Computed values

Task: estimate the hybrid DFT (HSE06) result for lanthanum yttrium oxide (LaYO3) (#148) ((11-20) in-plane biaxial strain of +1.5%).
Answer: volume 16 Å^3/atom

Task: estimate the DFT (PBEsol) result for PtNiCu2Al6 (#156) ((0001) in-plane biaxial strain of +1%).
Answer: theoretical band gap 0.0 eV